* CdHgZn2Te4 (space group Cm), (010) surface, 6.6 Å film: DFT-HSE06 theoretical band gap 2.42 eV
* tetragonal ordered Al$_{0.5}$In$_{0.5}$O (space group I4mm): WC theoretical band gap 2.26 eV
* monoclinic potassium pentaselenide (space group C2/m): LAK theoretical band gap 1.32 eV
* tetragonal Nb1 Sb1 Si1 (space group P4/nmm): OFR2 theoretical band gap 0.00 eV
* orthorhombic Be1 Hg1 Te5 Zn3 (100) (space group Imm2), 4.3 Å thick layer: N12 theoretical band gap 1.78 eV
* trigonal Al1 In2 N3 (10-10) (space group P-3m1), 8.2 Å thick layer: DFT-PBEsol theoretical band gap 0.00 eV
* In2 Ir1, (110) surface slab, slab thickness of about 9 Å: rMS-RPBEl theoretical band gap 0.00 eV
* tetragonal Ir1 Nb1 Sr1 (100) (space group P4/nmm), 4.5 Å thick layer: DFT-PBEsol theoretical band gap 0.00 eV
* orthorhombic Cu2 S3 Si1 (space group Imm2): DFT-HSE06 theoretical band gap 1.22 eV; vs measured: Cu2 S3 Si1 (phase not stated): band gap = 2.56 eV
* fluorite-type PtSn$_2$ (311), 3.9 Å thick layer: r2SCAN-L theoretical band gap 0.00 eV
* tetragonal Mo1 Ta2 Zn2 (space group P4/mbm): BLYP theoretical band gap 0.00 eV
* YCoSi (space group P4/nmm), (100) surface, 7.8 Å film: DFT-HSE06 theoretical band gap 0.00 eV